{"formula": "protonolysis reaction RhH(CO)4(g) + HBr(g) → RhBr(CO)4(g) + H2(g)", "xc": "ωB97X-D3(BJ)", "Rh-Br distance (new bond in the first product) [Å]": 2.49, "Rh-Br Mayer bond order (new bond in the first product)": 0.88, "Hirshfeld charge on the Rh in the first product [e]": 0.21, "H-H distance (new bond in the second product) [Å]": 0.76, "H-H Mayer bond order (new bond in the second product)": 1.00}